Calculated properties

1. Mg1 Pt1 Rh2 (P4/mmm), neutral Mg vacancy, 32-atom supercell, elemental reference states: r²SCAN defect formation energy 3.04 eV
2. C4 Ta1 Ti3 (Pm-3m), neutral C vacancy (next to 6 Ti), 32-atom supercell, elemental reference states: rMS-RPBEl (remark: doubtful: it includes the strain energy of another functional's geometry) defect formation energy 0.75 eV
3. Sr2ZnIn2 (C2/m), neutral Zn vacancy, 30-atom cell, from the pure elements: PBEsol defect formation energy 1.09 eV
4. In3 Ni1 Sc4 (P4/mmm), neutral Sc vacancy (13-fold site), 32-atom supercell, elemental reference states: r²SCAN (remark: doubtful) defect formation energy 2.12 eV
5. As1 In3 P1 Sb1 (P-4m2), neutral In vacancy (next to 2 As and 2 P), 24-atom supercell, elemental reference states: r²SCAN (remark: doubtful) defect formation energy 4.13 eV
6. Al1 C2 Hf1 Nb2 (P63/mmc), neutral O at an interstitial site, 48-atom supercell, elemental reference states: PBEsol defect formation energy -2.35 eV
7. Al4 As1 Ga2 Sb5 (P3m1), neutral Sb vacancy (site 2 of 5), 36-atom supercell, elemental reference states: HSE06 (remark: doubtful: it includes the strain energy of another functional's geometry) defect formation energy 3.86 eV
8. Cs2 F6 Na1 W1 (Fm-3m), neutral interstitial Na, 30-atom supercell, elemental reference states: PBEsol defect formation energy 1.79 eV
9. Pt1 Se2 Te2 Zr1 (P-3m1), neutral Se-on-Te antisite, 24-atom supercell, elemental reference states: LDA (remark: doubtful: it includes the strain energy of another functional's geometry) defect formation energy -0.04 eV
10. WNi2 (P6/mmm), neutral C interstitial, 36-atom cell, Ni-rich: r²SCAN defect formation energy 0.37 eV
11. La7In (Fm-3m), neutral La vacancy (next to 2 In and 10 La), 32-atom cell, La-rich: r²SCAN defect formation energy 1.33 eV
12. Bi5 La8 Si1 (I-4), neutral Si-on-Bi antisite (site 2 of 2), 28-atom supercell, elemental reference states: optPBE-vdW (remark: doubtful: it includes the strain energy of another functional's geometry) defect formation energy 0.69 eV
13. ordered W0.375Mo0.625 (P4mm), neutral W-on-Mo antisite (site 1 of 4), W-rich environment, 32 atoms per supercell: optPBE-vdW (remark: doubtful: it includes the strain energy of another functional's geometry) defect formation energy 0.02 eV
14. Cd6SSe2Te3 (Pmm2), neutral S interstitial, 24-atom cell, from the pure elements: r²SCAN defect formation energy 0.82 eV
15. Mg3Y3AgZn2 (P31m), neutral Y vacancy, 27-atom cell, from the pure elements: BEEF-vdW defect formation energy 2.38 eV
16. Ag1 Ge2 In3 Y3 (P31m), neutral interstitial Ag, 27-atom supercell, elemental reference states: r²SCAN defect formation energy 2.85 eV
17. S3 Sc4 (Cmmm), neutral Sc vacancy (4-fold site), Sc-rich environment, 28 atoms per supercell: PET-OMAD-S (machine-learned potential) defect formation energy 2.08 eV
18. CaCu6Al6 (C2/m), neutral Al vacancy (site 3 of 3), 26-atom cell, from the pure elements: r²SCAN defect formation energy 1.95 eV
19. Ir1 O5 Sr1 Zn1 (C2/c), neutral Sr-on-Zn antisite, 32-atom supercell, elemental reference states: r2SCAN+D3(BJ) (remark: doubtful: it includes the strain energy of another functional's geometry) defect formation energy -1.38 eV
20. Al2 As7 Ga1 In4 (Cm), neutral As vacancy (site 4 of 7), 42-atom supercell, elemental reference states: r²SCAN (remark: doubtful) defect formation energy 3.04 eV
21. Cd3Zn4Te7 (P1), neutral Cd vacancy (site 3 of 3), 42-atom cell, from the pure elements: PET-MAD-S 1.6 (machine-learned potential) defect formation energy 2.28 eV
22. Ge1 Se1 Sn2 Te2 (P3m1), neutral Sn-on-Te antisite (site 3 of 4), 48-atom supercell, elemental reference states: PET-MAD-S 1.6 (machine-learned potential) defect formation energy 1.53 eV
23. InAl2P3 (P3m1), neutral P vacancy (site 4 of 6), 48-atom cell, from the pure elements: PBEsol (remark: doubtful) defect formation energy 2.27 eV
24. Al3 In3 P4 Sb2 (P1), neutral In vacancy (next to 3 P and 1 Sb), 48-atom supercell, elemental reference states: r²SCAN (remark: doubtful) defect formation energy 2.53 eV